First-principles data

- CH₃OH adsorbed on the (211) face of iridium with an existing adlayer of 1.6 acac/nm², 1.82 nm² cell, acac: acetylacetonate: RPBE//rev-vdW-DF2 (remark: the same calculation in rev-vdW-DF2 missed its lab check on clean surfaces; the layer has a lower arrangement that the search missed; the search may have missed a lower arrangement of the layer; the clean surface's cell may differ in width) E_ads − E_ads(clean surface), positive if weaker 0.03 eV
- OOH adsorbed on the Rh(111) surface precovered with 6.0 × 10^14 Cl atoms/cm², 1.01 nm² of surface per periodic cell: r²SCAN+rVV10//rev-vdW-DF2 (remark: the same calculation in rev-vdW-DF2 missed its lab check on clean surfaces; an adsorbed state may be short-lived; a bond is so stretched that an adsorbate may be little more than its pieces; includes a transfer of charge that depends on the cell, and is probably overstated; the slab's lower magnetic state isn't used) E_ads − E_ads(clean surface), positive if weaker 0.40 eV
- NH2NH adsorbed on Mo(110) precovered with 1.1 PhMe per nm², 1.75 nm² of surface per periodic cell: r²SCAN+rVV10//rev-vdW-DF2 (remark: the same calculation in rev-vdW-DF2 missed its lab check on clean surfaces; the clean surface's cell may differ in width) E_ads − E_ads(clean surface), positive if weaker 0.15 eV
- Ru(CH2CHCH2)2(cod) adsorbed on Ru(0001) precovered with 1.9 CH2CHCH2 per nm², 1.59 nm² cell, cod: 1,5-cyclooctadiene: r²SCAN+rVV10//rev-vdW-DF2 (remark: the same calculation in rev-vdW-DF2 missed its lab check on clean surfaces; it may split as it lands) E_ads − E_ads(clean surface), positive if weaker 0.27 eV